Computed values

bare AlN(10-10), C atom (in C6H18HfN3; bonded to 3 H and N; C-N 1.48 Å; one of 5 alike) of the adsorbed product of the step Hf(NMe2)4 → Hf(NMe2)3* + NMe2*, coverage 1.08 per nm² by r2SCAN ΔSCF on r2SCAN+rVV10 geometries (remark: not checked against measurements; the product may have lower forms) -> core-level shift of C 1s, referenced to C bonded to 3 H and N in isolated Hf(NMe2)4, mean of 8 such atoms -0.07 eV, ΔEIS(C 1s) relative to C bonded to 3 H and N in gaseous Hf(NMe2)4, averaged over 8 such atoms 1.23 eV, C 1s CLS final-state contribution (ref. C bonded to 3 H and N, gaseous Hf(NMe2)4, mean over 8 such atoms) -1.30 eV